## Sn3NbN (Pm-3m, No. 221)
DFT (PBEsol) results
frequency of the lowest Γ-point optical mode (negative values denote imaginary frequencies): -35.12 cm^-1